Simulation summary

According to SevenNet-0 (machine-learned potential), Ca4MnCoTa2O12 (P-1, no. 2) has a volume of 12.0 A^3/atom.

At the PET-OMAD-S (machine-learned potential) level, Ga6AlBP4Sb4 (Cm, no. 8) shows a volume of 22.7 A^3/atom.